m-HfO₂, Mn-for-Hf substitution, charge +2, spin 5/2, about C1 symmetry, nucleus: O with 1 Mn at 2.05 Å and 2 Hf at 2.29 to 2.39 Å, 2.05 Å from the atom with the most spin
functional: HSE06 hybrid DFT
principal ¹⁷O hyperfine value (smallest in size): 11.5 MHz
principal ¹⁷O hyperfine value (middle in size): 15.5 MHz
principal ¹⁷O hyperfine value (largest in size): -61.5 MHz
core-polarization part of the isotropic ¹⁷O hyperfine coupling: 22.2 MHz

m-ZrO₂, F at an interstitial site next to H at an interstitial site, charge +1, spin 1/2, about C1 symmetry, nucleus: O with 3 Zr at 2.07 to 2.18 Å and 1 O at 2.25 Å, 2.25 Å from the atom with the most spin
functional: HSE06 hybrid DFT
principal ¹⁷O hyperfine value (smallest in size): -17.2 MHz
principal ¹⁷O hyperfine value (middle in size): -18.1 MHz
principal ¹⁷O hyperfine value (largest in size): -116 MHz
core-polarization part of the isotropic ¹⁷O hyperfine coupling: 28.0 MHz

alpha-Al₂O₃ in R3̄c, Fe-for-Al substitution, charge +2, spin 3/2, about C3 symmetry, nucleus: O with 4 Al at 1.84 to 2.00 Å, 3.48 Å from the atom with the most spin, mean of 3 alike
functional: HSE06 hybrid DFT
principal ¹⁷O hyperfine value (smallest in size): -0.03 MHz
principal ¹⁷O hyperfine value (middle in size): -0.04 MHz
principal ¹⁷O hyperfine value (largest in size): -1.97 MHz
core-polarization part of the isotropic ¹⁷O hyperfine coupling: 0.32 MHz

bixbyite In2O3 in Ia-3, Ti on In's site next to a vacancy of In, charge -1, spin 1/2, on the In site with 6 O at a mean 2.18 Å and the In site with 6 O at a mean 2.19 Å, about C1 symmetry, nucleus: O with 3 In at 2.11 to 2.12 Å, 3.04 Å from the atom with the most spin
functional: HSE06 hybrid DFT
remark: this charge is never the stable one
principal ¹⁷O hyperfine value (smallest in size): -2.99 MHz
principal ¹⁷O hyperfine value (middle in size): -3.01 MHz
principal ¹⁷O hyperfine value (largest in size): -21.5 MHz
core-polarization part of the isotropic ¹⁷O hyperfine coupling: 5.17 MHz

alpha-quartz SiO₂, Au at an interstitial site, charge +2, spin 1/2, about C2 symmetry, nucleus: O with 2 Si at 1.62 to 1.66 Å, 2.58 Å from the atom with the most spin, mean of 2 alike
functional: HSE06 hybrid DFT
principal ¹⁷O hyperfine value (smallest in size): -16.5 MHz
principal ¹⁷O hyperfine value (middle in size): -16.6 MHz
principal ¹⁷O hyperfine value (largest in size): -33.7 MHz
core-polarization part of the isotropic ¹⁷O hyperfine coupling: 4.23 MHz

O1 Zn1, N-for-O substitution next to interstitial Zn, charge +2, spin 1/2, about C1 symmetry, nucleus: O with 4 Zn at 1.94 to 1.99 Å, 3.18 Å from the atom with the most spin
functional: HSE06 hybrid DFT
principal ¹⁷O hyperfine value (smallest in size): -2.09 MHz
principal ¹⁷O hyperfine value (middle in size): -2.23 MHz
principal ¹⁷O hyperfine value (largest in size): -26.4 MHz
core-polarization part of the isotropic ¹⁷O hyperfine coupling: 6.93 MHz

Ga1 In1 O4 Zn1 in P2/m, N at an interstitial site, Ga and Zn ordered in rows, charge +1, spin 1, about Cs symmetry, nucleus: O with 1 Ga at 1.93 Å and 3 In at 2.19 to 2.23 Å, 2.66 Å from the atom with the most spin
functional: HSE06 hybrid DFT
remark: this charge is never the stable one
principal ¹⁷O hyperfine value (smallest in size): -2.57 MHz
principal ¹⁷O hyperfine value (middle in size): -6.11 MHz
principal ¹⁷O hyperfine value (largest in size): -9.08 MHz
core-polarization part of the isotropic ¹⁷O hyperfine coupling: 2.54 MHz

anatase TiO₂, Fe-for-Ti substitution, charge +2, spin 2, about Cs symmetry, nucleus: O with 1 Fe at 1.78 Å and 2 Ti at 2.03 to 2.06 Å, 1.78 Å from the atom with the most spin
functional: HSE06 hybrid DFT
remark: a lower, rearranged state exists
principal ¹⁷O hyperfine value (smallest in size): -7.00 MHz
principal ¹⁷O hyperfine value (middle in size): -10.3 MHz
principal ¹⁷O hyperfine value (largest in size): 10.8 MHz
core-polarization part of the isotropic ¹⁷O hyperfine coupling: 0.91 MHz

zircon-type HfSiO₄, antisite Si on the Hf sublattice, charge -1, spin 1/2, about C1 symmetry, nucleus: O with 1 Si at 1.61 Å and 1 Hf at 2.02 Å, 2.52 Å from the atom with the most spin
functional: HSE06 hybrid DFT
principal ¹⁷O hyperfine value (smallest in size): -16.7 MHz
principal ¹⁷O hyperfine value (middle in size): -16.7 MHz
principal ¹⁷O hyperfine value (largest in size): -30.8 MHz
core-polarization part of the isotropic ¹⁷O hyperfine coupling: 3.31 MHz

monoclinic Ga₂O₃, Fe-for-Ga substitution next to H at an interstitial site, charge +1, spin 5/2, on the Ga site with 6 O at a mean 2.00 Å, about Cs symmetry, nucleus: O with 1 H at 1.05 Å, 2 Ga at 1.93 Å and 1 Fe at 2.16 Å, 2.16 Å from the atom with the most spin
functional: HSE06 hybrid DFT
principal ¹⁷O hyperfine value (smallest in size): -7.59 MHz
principal ¹⁷O hyperfine value (middle in size): -7.62 MHz
principal ¹⁷O hyperfine value (largest in size): -13.9 MHz
core-polarization part of the isotropic ¹⁷O hyperfine coupling: 1.17 MHz